{"formula": "tetragonal scandium zirconium oxide Sc₃ZrO", "sg": "P4/mmm", "xc": "r2SCAN", "remark": "metallic, and in good metals electrons carry most of the heat", "B/G": 2.27, "longitudinal wave velocity [km s⁻¹]": 5.63, "shear wave velocity [km s⁻¹]": 2.96, "average acoustic velocity [km s⁻¹]": 3.31, "characteristic Debye temperature Θ [K]": 371, "κ_min [W/(m·K)]": 0.91}
{"formula": "Y5MgAg6", "sg": "Immm", "xc": "r2SCAN", "remark": "metallic, and in good metals electrons carry most of the heat", "B/G": 2.68, "longitudinal wave velocity [km s⁻¹]": 3.89, "shear wave velocity [km s⁻¹]": 1.94, "average acoustic velocity [km s⁻¹]": 2.18, "characteristic Debye temperature Θ [K]": 228, "κ_min [W/(m·K)]": 0.53}
{"formula": "orthorhombic lutetium rhenium carbide Lu₂ReC₂", "sg": "Pnma", "xc": "r2SCAN", "remark": "metallic, and in good metals electrons carry most of the heat", "B/G": 1.54, "longitudinal wave velocity [km s⁻¹]": 4.66, "shear wave velocity [km s⁻¹]": 2.75, "average acoustic velocity [km s⁻¹]": 3.05, "characteristic Debye temperature Θ [K]": 365, "κ_min [W/(m·K)]": 0.92}
{"formula": "tetragonal intermetallic CaZnGa₃", "sg": "I4mm", "xc": "r2SCAN", "remark": "metallic, and in good metals electrons carry most of the heat", "B/G": 1.54, "longitudinal wave velocity [km s⁻¹]": 4.67, "shear wave velocity [km s⁻¹]": 2.75, "average acoustic velocity [km s⁻¹]": 3.05, "characteristic Debye temperature Θ [K]": 340, "κ_min [W/(m·K)]": 0.79}